First-principles data

[DFT (r2SCAN)] Ta5Ge3B (P63/mcm), r2SCAN structure: resistivity–mean free path product for transport along a, constant-λ approximation = 19.1 ×10⁻¹⁶ Ω m², ρλ along the c axis at constant λ = 12.4 ×10⁻¹⁶ Ω m², ratio λ/⟨σ⟩ of mean free path to direction-averaged conductivity (constant λ) = 16.2 ×10⁻¹⁶ Ω m²
[hybrid DFT (HSE06)] monoclinic HfO2, interstitial carbon (remark: a further charge may be stable; a lower state may be missing; this method missed its lab check): highest thermodynamically stable charge state = 4 e, lowest stable charge state = 0.00 e
[HSE06 on r2SCAN geometries] low-density non-crystalline InGaZnO4 (mass density 4.75 g/cm³), O atom (bonded to 2 Ga and 1 Zn; 3.42 Å from the defect) at interstitial H (charge -1; as H on metal; nearest metals Ga at 1.6 Å, Zn at 2.1 Å, Ga at 3.2 Å, Zn at 3.4 Å and In at 3.7 Å) (remark: such values missed their lab check; a learned potential made the glass; usually not the lowest form at this charge): ¹⁷O QCC (C_Q) = 4.80 MHz
[r2SCAN on r2SCAN+rVV10 geometries] bare NiAl(110) surface, intact adsorbed HCOOH, coverage 1.08 per nm²: work function with the adsorbate present = 4.47 eV
[DFT-LDA] wurtzite Al0.67Sc0.33N with B on 12.5% of the cation sites, stress-free, one quasi-random Al26Sc16B6N48 cell, uniform polarization reversal through the layered hexagonal structure (remark: not checked against measurements): polarization switching barrier = 148.4 meV per formula unit, end-point energy difference of the switching path (final minus initial) at fixed dopant arrangement = 36.8 meV per formula unit
[r2SCAN+rVV10] a free-standing (110) film of 18 cation layers cut from anatase (I41/amd) TiO2, bare (remark: not checked against measurements): average surface M–O_2c bond length = 1.85 Å, Bader partial charge averaged over surface oxygen atoms bridging 2 cations = -1.08 e, average surface M–O_3c bond length = 1.95 Å, Bader partial charge averaged over surface oxygen atoms bridging 3 cations = -1.17 e
[HSE06 on r2SCAN geometries] amorphous 5:1:6 indium-gallium-zinc oxide, Zn atom (bonded to 4 O; 3.21 Å from the defect) at interstitial H (charge +1; as a hydroxyl; nearest metals Zn at 2.2 Å, Zn at 2.3 Å, Zn at 2.4 Å, In at 2.8 Å and In at 2.9 Å) (remark: such values missed their lab check; a learned potential made the glass; the sign means little, as η is near 1): C_Q(⁶⁷Zn) = -23.1 MHz
[DFT (r2SCAN)] nitrogen incorporated in place of oxygen in an amorphous In-Zn-O network (In-to-Zn ratio of 1 to 5), mean over sites (remark: a learned potential made the glass; not checked against measurements, and a related check on crystals missed): (1+/1-) thermodynamic transition level above the valence band edge = 0.52 eV